Computed values

Calculations on the Se_Si–Te_Si pair in diamond cubic Si [Fd3̄m] (charge +1, spin 1/2, about C3v symmetry, nucleus: Si with 4 Si at 2.36 Å, 5.81 Å from the atom with the most spin, mean of 6 alike) with HSE (remark: probably depends on the cell's size; sensitive to the k-mesh; the isotropic part lacks core polarization) yield an isotropic ²⁹Si hyperfine coupling a of -17.1 MHz and an axial ²⁹Si hyperfine coupling b (A∥ = a + 2b) of -0.45 MHz.